Q: What does r2SCAN+rVV10 give for the reaction [S]* + MoCp2H2 → H* + [S]MoH(C5H5)2* (MoCp2H2 = bis(cyclopentadienyl)dihydridomolybdenum) at a full inhibitor layer of butanethiol (bound by BuSH → C4H9* + S* + ½ H2; 2.7 per nm²) on clean W(110) surface (1.48 nm² supercell) (remark: not checked against measurements; a spectator ligand has slipped on or left its metal)?
A: The ΔE$_{TS}$ (vs. separated reactants) is 2.26 eV and the activation energy from the adsorbed state is 2.98 eV.